DFT (PBEsol) predicts that CuPt-ordered GaP0.5As0.5 [R3m] has a lattice constant a of 3.922 Å, a lattice constant c of 19.22 Å, a density of 4.773 g/cm³ and a mean distance to the nearest neighbour of 2.379 Å. DFT (PBEsol) gives AgLiO2 [C2/m] (under 10 GPa) a lattice constant a of 5.471 Å, a lattice constant b of 2.889 Å, a lattice constant c of 5.699 Å, a density of 6.320 g/cm³, a mean distance to the nearest neighbour of 1.980 Å and a mean distance from the Ag site to its 4 nearest neighbours of 1.990 Å. DFT (r2SCAN) predicts that ordered Hf0.25Zr0.5Ti0.25O2 [C222] (+2% biaxial strain parallel to (001)) has a lattice constant a of 5.686 Å, a lattice constant b of 10.62 Å, a lattice constant c of 5.446 Å, a density of 5.422 g/cm³, a mean distance to the nearest neighbour of 2.019 Å and a shortest distance from Ti to its first shell of neighbours of 1.969 Å. DFT (r2SCAN) predicts that Al7NiPt2Ru4 [P4mm] has a lattice constant a of 3.020 Å, a lattice constant c of 20.46 Å, a density of 9.273 g/cm³, a mean distance to the nearest neighbour of 2.552 Å, a shortest distance from Al to its first shell of neighbours of 2.485 Å and a longest distance from Al to its first shell of neighbours of 3.180 Å. DFT (PBE) predicts that Zn3Ge2 [P4/mbm] (under 16 GPa) has a lattice constant a of 6.452 Å, a lattice constant c of 3.658 Å, a density of 7.445 g/cm³, a mean distance to the nearest neighbour of 2.510 Å, a shortest distance from Zn to its first shell of neighbours of 2.506 Å and a longest distance from Zn to its first shell of neighbours of 2.710 Å. When unstrained TiO2 (rutile, P42/mnm) is measured, the density is 4.26 g/cm³ (white pigment). DFT (PBEsol) gives TiO2 [P3221] (+1.6% biaxial strain in the (0001) plane) a lattice constant a of 5.804 Å, a lattice constant c of 6.140 Å, a density of 2.221 g/cm³, a mean distance to the nearest neighbour of 1.812 Å, a shortest distance from Ti to its first shell of neighbours of 1.812 Å and a longest distance from Ti to its first shell of neighbours of 1.812 Å. DFT (PBEsol) gives a two-dimensional structure of BiTeI a lattice constant a of 4.326 Å, a mean distance to the nearest neighbour of 3.095 Å, a height between the outermost atoms of 3.762 Å, a shortest distance from Te to its first shell of neighbours of 3.026 Å and a longest distance from Te to its first shell of neighbours of 3.026 Å. DFT-LDA gives CoYO3 [R-3c] a lattice constant a of 5.287 Å, a lattice constant c of 12.00 Å, a density of 6.718 g/cm³ and a mean distance to the nearest neighbour of 1.942 Å. PBE+D3(BJ) predicts that ordered GaTe0.5Se0.5 [P-6m2] has a lattice constant a of 3.934 Å, a lattice constant c of 16.29 Å, a density of 5.265 g/cm³, a mean distance to the nearest neighbour of 2.516 Å, a shortest distance from Ga to its first shell of neighbours of 2.439 Å and a longest distance from Ga to its first shell of neighbours of 2.641 Å. DFT (PBEsol) gives Co7Ti4Ge6 [Im-3m] a lattice constant a of 7.570 Å, a density of 7.960 g/cm³ and a mean distance to the nearest neighbour of 2.439 Å. DFT (PBE) predicts that Cs2FeCdC6N6 [Fm-3m] has a lattice constant a of 10.81 Å, a density of 3.101 g/cm³, a mean distance to the nearest neighbour of 1.629 Å, a shortest distance from Cs to its first shell of neighbours of 3.840 Å and a longest distance from Cs to its first shell of neighbours of 3.910 Å. DFT (PBE) predicts that MoWAl [Imm2] (under 16 GPa) has a lattice constant a of 2.643 Å, a lattice constant b of 4.179 Å, a lattice constant c of 7.989 Å, a density of 11.55 g/cm³ and a mean distance to the nearest neighbour of 2.622 Å.